DFT results

α-cristobalite SiO₂(101) with 4.9 Q3 silanols (single Si-OH) per nm², reaction O-Ni(acac)* + H2S → O-Ni(SH)* + Hacac (co-reactant's ligand exchange; following O-H* + Ni(acac)2 → O-Ni(acac)* + Hacac; the grafted Ni is bonded to one O and one OH of the surface), cell cross-section 1.63 nm² parallel to the surface by transition-state theory on HSE06-D3(BJ)//r2SCAN+rVV10 (remark: r2SCAN+rVV10 missed its lab check on barriers; the products lie above the transition state) => log10 of the rate constant of crossing the barrier in s⁻¹ (from the adsorbed state, 300 °C) 9.7, log10 of the rate constant of crossing the barrier in s⁻¹ (from the adsorbed state, 400 °C) 10.1